When CoRh8 in I4/mmm is calculated with r2SCAN meta-GGA, the largest local moment is 2.15 μ_B, the magnetic polarization J is 0.00 T, the spin polarization ratio at the Fermi energy (absolute value) is 0.0 % and the energy change from FM to the most stable non-FM ordering is -55 meV per magnetic atom. When CaZnPb in P3m1 is calculated with r2SCAN meta-GGA, the formation energy per atom is -0.43 eV per atom. We ran r2SCAN meta-GGA on Lu₃BiO₆ in Cmc2₁ and found that its formation energy per atom is -3.09 eV per atom. When Y₂Cu₂O₅ in P2₁2₁2 is calculated with r2SCAN meta-GGA, the largest local moment is 0.64 μ_B, the magnetic polarization J is 0.00 T and the energy change from FM to the most stable non-FM ordering is -1.9 meV per magnetic atom. We ran HSEsol on CsMg4P3 in Amm2 and found that its formation energy per atom is -0.73 eV per atom. We ran r2SCAN+rVV10 on CsBiO₂ in P2₁/c and found that its formation energy per atom is -1.47 eV per atom. We ran r2SCAN meta-GGA on Tl₄SiO₄ in P3̄ and found that its net magnetization is 0.00 Bohr magnetons per atom. We ran r2SCAN meta-GGA on Zn₃Si₂S₇ in C222₁ and found that its formation energy per atom is -0.86 eV per atom.